At the r2SCAN+rVV10 level, an isolated Ge adatom on the bare TaC(100) surface shows a distance to the closest C atom at the transition state for the easiest surface hop of 2.34 Å, a perpendicular height at the transition state for the most favourable hop, referenced to the clean surface's highest atom of 1.81 Å, a Bader charge at the transition state of the lowest-barrier hop of 0.05 e and a magnitude of the Hirshfeld atomic spin population N↑ − N↓ of the adatom at the easiest hop's saddle point of 0.00 μB.